Simulation summary

A V_S[0] center in Ca3Y4S8 in No. 12 was studied in r²SCAN, where its change in net magnetic moment per vacancy equals 0.00 μ_B. HfIrAs in No. 62 was studied in r²SCAN, where its incompressibility equals 212 GPa. Within r²SCAN, Mg2TaN3 in No. 70 is found to have a density of 7.24 g cm⁻³, a formation energy with respect to competing phases of -205 meV/atom and an energy of cohesion of 5.61 eV per atom. Rb3LiZn2Mo4O16 in No. 122 was studied in r²SCAN, where its G-modulus equals 15 GPa and its Young modulus equals 38 GPa. CrRu12Ge10As in No. 143 was studied in r²SCAN (remark: the magnetic order is undecided), where its net spin moment equals 0.1 Bohr magnetons per atom. Na4Pd3Ge4 in P4/mnc was studied in r2SCAN+rVV10, where its G-modulus equals 19 GPa and its Young modulus equals 50 GPa. Within r²SCAN, the (001) Hf2ZrNi2 surface in No. 12 (without spin polarization) is found to have a vacuum work function of 3.9 eV. Ra9Sn4O17 in No. 82 was studied in r²SCAN, where its incompressibility equals 93 GPa. the (01-12) Mg17V6O32 surface in No. 166 was studied in r²SCAN, where its specific surface energy equals 1.3 J/m2. Within r²SCAN, a V_Mn[0] center in LiMn2Pt5 in No. 65 is found to have a change in net magnetic moment per vacancy of 4.57 μ_B. An O_i center in NaSr3SbO6 in No. 167 was studied in r²SCAN, where its single-atom oxygen binding energy in the host equals -0.92 eV, its relaxation volume Ω_rel of an interstitial oxygen atom equals 12.1 Å^3 and its difference in total cell magnetic moment (with minus without one interstitial O atom) equals 0.00 μ_B. Within r2SCAN+U, Mn11O12 in P4/nmm is found to have a density of 5.17 g cm⁻³, a formation energy with respect to competing phases of 24 meV/atom and an electronic DOS g(E_F) of 0.11 per eV per atom. chalcopyrite zinc germanium diarsenide was studied in HSE, where its calculated lowest direct bandgap equals 1.04 eV and its calculated band gap with SOC equals 0.95 eV. In experiments on ZnGeAs2 (I-42d), the band gap is 1.15 eV (chalcopyrite, 300 K). Within r²SCAN, V17Fe3Sb16 in No. 10 (without spin polarization) is found to have a cell volume per atom of 19 A^3/atom. Within GGA-PBEsol, La16Rh15In8B in Imm2 is found to have a cell volume per atom of 23 A^3/atom. Pd2Cd3In2 in Ibam was studied in r²SCAN, where its net spin moment equals 0.0 Bohr magnetons per atom. ScAlO3 perovskite in Pnma was studied in r2SCAN+rVV10, where its G-modulus equals 134 GPa and its Young modulus equals 338 GPa. In the lab, it shows a shear modulus of 140 GPa (perovskite, isotropic aggregate value). Within r2SCAN+rVV10, YZrGe2 in Pbcm is found to have a mean energy for a set of vacant lattice sites of 2.08 eV. HfVO3 in R-3 was studied in HSE, where its largest site-resolved magnetic moment equals 2.23 μ_B, its μ_0M_s equals 0.00 T and its min(E_non-FM) − E_FM equals -117 meV per magnetic atom. Within r2SCAN+rVV10, SnCN2 in No. 166 is found to have a G-modulus of 19 GPa and a Young modulus of 51 GPa. zincblende indium monobismuthide was studied in r2SCAN+rVV10, where its heat of formation equals 0.0 eV per atom. Within r²SCAN, the (310) Ti3ON3 surface in No. 217 is found to have a specific surface energy of 1.4 J/m2. The (331) surface of RhPdIn2 in Fm-3m was studied in r2SCAN+rVV10, where its specific surface energy equals 1.3 J/m2. the (100) Mn2Ti2F15 surface in No. 4 was studied in r2SCAN+U+rVV10, where its specific surface energy equals 0.2 J/m2. Fe2Co7Al6 in R-3m was studied in r²SCAN, where its largest site-resolved magnetic moment equals 2.92 μ_B, its μ_0M_s equals 0.67 T, its spin polarization ratio at the Fermi energy (absolute value) equals 19 % and its min(E_non-FM) − E_FM equals 37 meV per magnetic atom. the (11-1) Bi2BeTa2O9 surface in No. 9 was studied in r²SCAN, where its specific surface energy equals 1.0 J/m2. BiInF8 in P21/c was studied in HSE06+D3, where its net spin moment equals 0.0 Bohr magnetons per atom. In3Te2Se in No. 12 was studied in r²SCAN, where its cell volume per atom equals 35 A^3/atom. Within r²SCAN, YMn4Al8 in I4/mmm is found to have a net spin moment of 0.0 Bohr magnetons per atom. Within r²SCAN, Zr2TiVN4 in R-3m is found to have a heat of formation of -1.7 eV per atom. Na2Ba2O3 in No. 166 was studied in r2SCAN+rVV10, where its density equals 5.03 g cm⁻³ and its energy of cohesion equals 4.37 eV per atom. Within PBEsol+U+V (U and V by linear response), NiMnSn2O6 in No. 148 (element: Mn) is found to have a largest magnetic moment on any atom calculated with PBEsol+U+V of 4.20 μ_B.